| Formula | Space group | Case | Functional | Remark | Result |
|---|---|---|---|---|---|
| sapphire (Al₂O₃) | - | Ca_Al–Hf_Al center, minimum-energy configuration at every charge state | HSE06 | the supercell may bias an open shell's anisotropy; not checked against measurements | ΔE^f (q = +1, EF = Ev, hydrostatic, ΔV/V0 = -1.5%) 557 meV; ΔE^f (q = +1, EF = Ev, hydrostatic, ΔV/V0 = +1.5%) -544 meV; change in defect formation energy at -2% biaxial strain in the (001) plane for charge state +1, with the Fermi level at the VBM 1378 meV; change in defect formation energy at +2% biaxial strain in the (001) plane for charge state +1, with the Fermi level at the VBM -1102 meV; ΔE_form (-1% strain, uniaxial stress ∥ [100], q = +1, EF at VBM, most stable orientation) 217 meV; ΔE_form (+1% strain, uniaxial stress ∥ [100], q = +1, EF at VBM, most stable orientation) -228 meV |
| hexagonal La₂O₃ | - | Y_La–Oᵢ center, minimum-energy configuration at every charge state | HSE06 | not checked against measurements | ΔE^f (q = -2, EF = Ev, hydrostatic, ΔV/V0 = -1.5%) 195 meV; ΔE^f (q = -2, EF = Ev, hydrostatic, ΔV/V0 = +1.5%) -202 meV; change in defect formation energy at -2% biaxial strain in the (001) plane for charge state -2, with the Fermi level at the VBM 80 meV; change in defect formation energy at +2% biaxial strain in the (001) plane for charge state -2, with the Fermi level at the VBM -367 meV; ΔE_form (-1% strain, uniaxial stress ∥ [100], q = -2, EF at VBM, most stable orientation) -74 meV; ΔE_form (+1% strain, uniaxial stress ∥ [100], q = -2, EF at VBM, most stable orientation) -67 meV |
| ferroelectric orthorhombic HfO₂ | - | La_Hf–Ta_Hf center, minimum-energy configuration at every charge state | HSE06 | not checked against measurements | ΔEf (q = 0) at a hydrostatic volume change ΔV/V0 = -1.5% 227 meV; ΔEf (q = 0) at a hydrostatic volume change ΔV/V0 = +1.5% -228 meV; ΔE_form (-2% biaxial strain, (001) plane, q = 0) 396 meV; ΔE_form (+2% biaxial strain, (001) plane, q = 0) -434 meV; change in defect formation energy at -1% strain under uniaxial stress along [100], charge state 0 66 meV; change in defect formation energy at +1% strain under uniaxial stress along [100], charge state 0 -70 meV |
| cubic CdTe | - | v_Cd–v_Te center, minimum-energy configuration at every charge state | HSE06 | not checked against measurements | ΔEf (q = 0) at a hydrostatic volume change ΔV/V0 = -1.5% -19 meV; ΔEf (q = 0) at a hydrostatic volume change ΔV/V0 = +1.5% -3 meV; formation energy shift for q = 0 under -2% in-plane biaxial strain on (001), energetically preferred orientation -42 meV; formation energy shift for q = 0 under +2% in-plane biaxial strain on (001), energetically preferred orientation -24 meV; ΔE_form (-1% strain, uniaxial stress ∥ [110], q = 0, most stable orientation) -10 meV; ΔE_form (+1% strain, uniaxial stress ∥ [110], q = 0, most stable orientation) -7 meV |
| zinc-blende AlAs | No. 216 | Mn_Al defect, minimum-energy configuration at every charge state | HSE06 | not checked against measurements | ΔE^f (q = +1, EF = Ev, hydrostatic, ΔV/V0 = -1.5%) 27 meV; ΔE^f (q = +1, EF = Ev, hydrostatic, ΔV/V0 = +1.5%) -27 meV; formation energy relative to the unstrained crystal at -2% biaxial strain in the (001) plane, most stable orientation, defect charge +1, Fermi energy at the valence band edge -60 meV; ΔE_form (+1% strain, uniaxial stress ∥ [110], q = +1, EF at VBM, most stable orientation) -26 meV |
| rutile SnO2 | P42/mnm | Hg on Sn's site, in its lowest form at each charge | HSE06 | the supercell may bias an open shell's anisotropy; not checked against measurements | ΔE^f (q = -1, EF = Ev, hydrostatic, ΔV/V0 = -1.5%) 147 meV; ΔE^f (q = -1, EF = Ev, hydrostatic, ΔV/V0 = +1.5%) -148 meV; change in defect formation energy at -2% biaxial strain in the (001) plane for charge state -1, with the Fermi level at the VBM 130 meV; ΔE^f (q = -1, EF = Ev, σ ∥ [100], ε = -1%) 16 meV; ΔE^f (q = -1, EF = Ev, σ ∥ [100], ε = +1%) -16 meV |
| quartz (SiO₂) | No. 154 | Hf_Si–Cuᵢ center, minimum-energy configuration at every charge state | HSE06 | the supercell may bias an open shell's anisotropy; not checked against measurements | ΔE^f (q = +2, EF = Ev, hydrostatic, ΔV/V0 = -1.5%) 46 meV; ΔE^f (q = +2, EF = Ev, hydrostatic, ΔV/V0 = +1.5%) -32 meV; change in defect formation energy at -2% biaxial strain in the (001) plane for charge state +2, with the Fermi level at the VBM 186 meV; change in defect formation energy at +2% biaxial strain in the (001) plane for charge state +2, with the Fermi level at the VBM -102 meV; ΔE_form (-1% strain, uniaxial stress ∥ [100], q = +2, EF at VBM, most stable orientation) -24 meV; ΔE_form (+1% strain, uniaxial stress ∥ [100], q = +2, EF at VBM, most stable orientation) -85 meV |
| diamond cubic Si | No. 227 | As_Si–Pt_Si center, minimum-energy configuration at every charge state | HSE06 | - | ΔEf (q = 0) at a hydrostatic volume change ΔV/V0 = -1.5% 3 meV; ΔEf (q = 0) at a hydrostatic volume change ΔV/V0 = +1.5% -4 meV; formation energy shift for q = 0 under -2% in-plane biaxial strain on (001), energetically preferred orientation -149 meV; formation energy shift for q = 0 under +2% in-plane biaxial strain on (001), energetically preferred orientation -169 meV; ΔE_form (-1% strain, uniaxial stress ∥ [110], q = 0, most stable orientation) -98 meV; ΔE_form (+1% strain, uniaxial stress ∥ [110], q = 0, most stable orientation) -63 meV |